Computed values

- O vacancy decorated with 2 H near the interface of amorphous SiO₂ on amorphous InGaZnO₄ (model no. 2), a-SiO₂ side of interface 1, d = 0.4 Å: HSE06 (remark: one site in one model) net spin moment (charge state +2) 0.00 μB